Crystal & Space group & Case & Functional & Remark & Result & measured \\
\hline
ZrRhGa & Pnma & - & SevenNet-l3i5 (machine-learned potential) & - & isotropic shear modulus μ (Hill approximation) 22.96 GPa; polycrystalline Young's modulus (Hill) 65.08 GPa; structural energy difference relative to the P$\bar{6}$2m form 18.17 meV per atom; Voigt-Reuss-Hill Poisson ratio ν$_{VRH}$ 0.417; longitudinal acoustic velocity (polycrystalline average) 4.399 km/s; S-wave velocity of the polycrystalline material 1.657 km/s & - \\
Fe$_{2}$PtAu$_{3}$Ir$_{2}$ & Pmmm & - & MACE-MPA-0 (machine-learned potential) & - & isotropic shear modulus μ (Hill approximation) 69.88 GPa; polycrystalline Young's modulus (Hill) 187.4 GPa; Voigt-Reuss-Hill Poisson ratio ν$_{VRH}$ 0.341; longitudinal acoustic velocity (polycrystalline average) 4.091 km/s; S-wave velocity of the polycrystalline material 2.011 km/s; Debye temperature from elastic constants 270.2 K & - \\
ZrSn$_{2}$S$_{6}$ & P$\bar{3}$m1 & keeping the ZrSn$_{2}$Se$_{6}$ lattice & r²SCAN+D3(BJ) & - & isotropic shear modulus μ (Hill approximation) 14.25 GPa; polycrystalline Young's modulus (Hill) 32.07 GPa; C11 94.97 GPa; C12 18.23 GPa; C13 -1.32 GPa & - \\
NbMoRuNi & F$\bar{4}$3m & - & PET-OMat-S (machine-learned potential) & - & isotropic shear modulus μ (Hill approximation) 35.83 GPa; polycrystalline Young's modulus (Hill) 101.7 GPa; C11 213.9 GPa; C12 209.1 GPa; C44 108.1 GPa; Voigt-Reuss-Hill Poisson ratio ν$_{VRH}$ 0.420 & - \\
Ca$_{5}$Au$_{4}$Pb & P4/mmm & - & SevenNet-0 (machine-learned potential) & - & isotropic shear modulus μ (Hill approximation) 13.02 GPa; polycrystalline Young's modulus (Hill) 35.37 GPa; C11 58.23 GPa; C12 33.84 GPa; C13 34.75 GPa; C33 51.13 GPa & - \\
Ca$_{2}$BO$_{3}$F & R$\bar{3}$c & - & PET-OMat-S (machine-learned potential) & - & isotropic shear modulus μ (Hill approximation) 8.52 GPa; polycrystalline Young's modulus (Hill) 24.25 GPa; C11 78.17 GPa; C12 39.69 GPa; C13 41.71 GPa; C33 69.35 GPa & - \\
SrMnCl₄ & P2/m & on the lattice of CaMnCl4 & rev-vdW-DF2 & - & isotropic shear modulus μ (Hill approximation) 11.31 GPa; polycrystalline Young's modulus (Hill) 29.86 GPa; largest on-site spin moment 4.418 μ_B; Voigt-Reuss-Hill Poisson ratio ν$_{VRH}$ 0.321 & - \\
copper selenophosphate (Cu$_{3}$PSe$_{4}$) & I$\bar{4}$2m & - & DFT (PBEsol) & - & isotropic shear modulus μ (Hill approximation) 28.33 GPa; polycrystalline Young's modulus (Hill) 75.54 GPa; C11 100.4 GPa; C12 62.12 GPa; C13 64.71 GPa; C33 95.88 GPa & - \\
CaInCl$_{3}$ & R3m & - & PET-OMAD-S (machine-learned potential) & - & isotropic shear modulus μ (Hill approximation) 10.23 GPa; polycrystalline Young's modulus (Hill) 26.46 GPa; C11 36.20 GPa; C12 14.17 GPa; C13 16.40 GPa; C33 27.16 GPa & - \\
rhombohedral Li₂InAsI₆ & R3̄ & - & MACE-MPA-0 (machine-learned potential) & - & isotropic shear modulus μ (Hill approximation) 6.66 GPa; polycrystalline Young's modulus (Hill) 16.71 GPa; C11 26.13 GPa; C12 7.99 GPa; C13 5.94 GPa; C33 14.71 GPa & - \\
Sc$_{5}$PBi$_{4}$ & Immm & - & PET-OMat-S (machine-learned potential) & - & isotropic shear modulus μ (Hill approximation) 30.10 GPa; polycrystalline Young's modulus (Hill) 77.82 GPa; Voigt-Reuss-Hill Poisson ratio ν$_{VRH}$ 0.293; longitudinal acoustic velocity (polycrystalline average) 3.809 km/s; S-wave velocity of the polycrystalline material 2.063 km/s; Debye temperature from elastic constants 232.5 K & - \\
MgMoIr2 & P4/mmm & - & PET-MAD-S 1.6 (machine-learned potential) & - & isotropic shear modulus μ (Hill approximation) 86.01 GPa; polycrystalline Young's modulus (Hill) 218.6 GPa; C11 282.1 GPa; C12 75.80 GPa; C13 136.0 GPa; C33 180.6 GPa & - \\
Hg2Tl4SeTe & P2/m & - & DFT (PBEsol) & - & isotropic shear modulus μ (Hill approximation) 8.15 GPa; polycrystalline Young's modulus (Hill) 21.83 GPa; Voigt-Reuss-Hill Poisson ratio ν$_{VRH}$ 0.340; longitudinal acoustic velocity (polycrystalline average) 1.857 km/s; S-wave velocity of the polycrystalline material 0.915 km/s; Debye temperature from elastic constants 98.01 K & - \\
Pd$_{2}$Cu$_{3}$In$_{3}$ & P$\bar{6}$2m & - & MACE-MPA-0 (machine-learned potential) & doubtful: it relaxed to a cell whose proportions differ from the given one's by over 8% & isotropic shear modulus μ (Hill approximation) 16.58 GPa; polycrystalline Young's modulus (Hill) 46.79 GPa; C11 107.7 GPa; C12 89.02 GPa; C13 80.62 GPa; C33 87.43 GPa & - \\
CoAu$_{7}$ & I4/mmm & - & SevenNet-0 (machine-learned potential) & doubtful & isotropic shear modulus μ (Hill approximation) 9.18 GPa; polycrystalline Young's modulus (Hill) 26.88 GPa; Voigt-Reuss-Hill Poisson ratio ν$_{VRH}$ 0.465; longitudinal acoustic velocity (polycrystalline average) 2.853 km/s; S-wave velocity of the polycrystalline material 0.732 km/s; Debye temperature from elastic constants 95.98 K & - \\
RbMgLiTe$_{2}$ & I$\bar{4}$m2 & - & PET-MAD-S 1.6 (machine-learned potential) & - & isotropic shear modulus μ (Hill approximation) 10.50 GPa; polycrystalline Young's modulus (Hill) 26.61 GPa; C11 46.29 GPa; C12 6.13 GPa; C13 8.82 GPa; C33 32.69 GPa & - \\
CsK$_{5}$As$_{2}$ & P3m1 & - & DFT (PBEsol) & - & isotropic shear modulus μ (Hill approximation) 5.70 GPa; polycrystalline Young's modulus (Hill) 15.00 GPa; C11 22.28 GPa; C12 12.91 GPa; C13 5.99 GPa; C33 27.65 GPa & - \\
CsCl-type CuTi & - & - & PET-OMat-S (machine-learned potential) & - & isotropic shear modulus μ (Hill approximation) 36.82 GPa; polycrystalline Young's modulus (Hill) 100.4 GPa; C11 143.7 GPa; C12 113.0 GPa; C44 65.20 GPa; Voigt-Reuss-Hill Poisson ratio ν$_{VRH}$ 0.364 & CuTi (amorphous): Young's modulus 96.7 GPa (293 K), Poisson's ratio 0.36 (293 K) \\
Pb$_{3}$CdSe$_{4}$ & P4/mmm & - & DFT (PBEsol) & - & isotropic shear modulus μ (Hill approximation) 28.02 GPa; polycrystalline Young's modulus (Hill) 71.81 GPa; C11 90.69 GPa; C12 55.69 GPa; C13 17.35 GPa; C33 130.5 GPa & - \\
TiPtPb & F$\bar{4}$3m & - & PET-OMAD-S (machine-learned potential) & - & isotropic shear modulus μ (Hill approximation) 44.33 GPa; polycrystalline Young's modulus (Hill) 119.8 GPa; C11 182.2 GPa; C12 110.0 GPa; C44 50.84 GPa; Voigt-Reuss-Hill Poisson ratio ν$_{VRH}$ 0.351 & - \\
Cr$_{5}$Fe & Cmmm & - & PET-OMat-S (machine-learned potential) & - & isotropic shear modulus μ (Hill approximation) 105.1 GPa; polycrystalline Young's modulus (Hill) 265.1 GPa; Voigt-Reuss-Hill Poisson ratio ν$_{VRH}$ 0.261; longitudinal acoustic velocity (polycrystalline average) 6.533 km/s; S-wave velocity of the polycrystalline material 3.714 km/s; Debye temperature from elastic constants 545.0 K & - \\
YLuBi & P4/nmm & - & PET-OMAD-S (machine-learned potential) & - & isotropic shear modulus μ (Hill approximation) 25.96 GPa; polycrystalline Young's modulus (Hill) 67.64 GPa; C11 76.58 GPa; C12 56.82 GPa; C13 31.30 GPa; C33 124.0 GPa & - \\
Sn$_{5}$GeSi$_{4}$ & Cm & - & MACE-MPA-0 (machine-learned potential) & - & isotropic shear modulus μ (Hill approximation) 22.37 GPa; polycrystalline Young's modulus (Hill) 59.68 GPa; Voigt-Reuss-Hill Poisson ratio ν$_{VRH}$ 0.334; calculated Vickers hardness (empirical relation) 3.378 GPa; longitudinal acoustic velocity (polycrystalline average) 4.366 km/s; S-wave velocity of the polycrystalline material 2.180 km/s & - \\
BiGa$_{2}$AlN$_{4}$ & Ama2 & - & MACE-MPA-0 (machine-learned potential) & - & isotropic shear modulus μ (Hill approximation) 49.15 GPa; polycrystalline Young's modulus (Hill) 132.5 GPa; highest Gamma-point phonon wavenumber of the calculated cell 580.5 cm⁻¹; relative energy vs. I$\bar{4}$ ordering 3.072 meV per atom; Voigt-Reuss-Hill Poisson ratio ν$_{VRH}$ 0.348; longitudinal acoustic velocity (polycrystalline average) 5.604 km/s & - \\
NbMnIrAl & F$\bar{4}$3m & - & MACE-MPA-0 (machine-learned potential) & - & isotropic shear modulus μ (Hill approximation) 69.61 GPa; polycrystalline Young's modulus (Hill) 185.1 GPa; C11 227.8 GPa; C12 158.0 GPa; C44 110.2 GPa; Voigt-Reuss-Hill Poisson ratio ν$_{VRH}$ 0.330 & - \\
Lu3C2 & P-3m1 & on the lattice of Sc3C2 & PET-MAD-S 1.6 (machine-learned potential) & doubtful: it relaxed to a cell whose proportions differ from the given one's by over 8% & isotropic shear modulus μ (Hill approximation) 59.43 GPa; polycrystalline Young's modulus (Hill) 153.6 GPa; C11 249.7 GPa; C12 99.80 GPa; C13 90.75 GPa; C33 124.2 GPa & - \\
Cs$_{2}$LiCrH$_{6}$ & P$\bar{3}$m1 & - & MACE-MPA-0 (machine-learned potential) & - & isotropic shear modulus μ (Hill approximation) 6.93 GPa; polycrystalline Young's modulus (Hill) 18.29 GPa; C11 25.03 GPa; C12 16.53 GPa; C13 2.67 GPa; C33 63.01 GPa & - \\
Sr2LuFeO6 & Fm-3m & - & HSE06 hybrid DFT & - & isotropic shear modulus μ (Hill approximation) 80.64 GPa; polycrystalline Young's modulus (Hill) 206.0 GPa; C11 303.9 GPa; C12 79.53 GPa; C44 64.50 GPa; largest on-site spin moment 2.823 μ_B & - \\
Cd$_{3}$HgS$_{2}$Se$_{2}$ & R3m & - & PET-OMat-S (machine-learned potential) & - & isotropic shear modulus μ (Hill approximation) 15.77 GPa; polycrystalline Young's modulus (Hill) 42.58 GPa; C11 73.48 GPa; C12 36.29 GPa; C13 32.10 GPa; C33 79.12 GPa & - \\
MnCoLiAu$_{6}$ & Cm & - & SevenNet-0 (machine-learned potential) & - & isotropic shear modulus μ (Hill approximation) 18.71 GPa; polycrystalline Young's modulus (Hill) 53.33 GPa; Voigt-Reuss-Hill Poisson ratio ν$_{VRH}$ 0.425; longitudinal acoustic velocity (polycrystalline average) 3.145 km/s; S-wave velocity of the polycrystalline material 1.135 km/s; Debye temperature from elastic constants 150.6 K & - \\
Y2CoCu & P4/mmm & - & SevenNet-l3i5 (machine-learned potential) & not the ground state & isotropic shear modulus μ (Hill approximation) 14.25 GPa; polycrystalline Young's modulus (Hill) 40.40 GPa; C11 126.2 GPa; C12 60.30 GPa; C13 60.59 GPa; C33 120.5 GPa & - \\
FeMn$_{2}$TiO$_{6}$ & R3 & - & DFT (PBEsol) & doubtful: differences from other cells or methods may come from unequal k-meshes, smearings or other settings & isotropic shear modulus μ (Hill approximation) 65.15 GPa; polycrystalline Young's modulus (Hill) 173.9 GPa; C11 281.5 GPa; C12 130.9 GPa; C13 121.2 GPa; C33 271.0 GPa & - \\